InSe in P63/mmc, started as wurtzite by DFT-LDA (remark: doubtful: it includes the strain energy of another functional's geometry) -> energy relative to the P63/mmc structure 147.9 meV/atom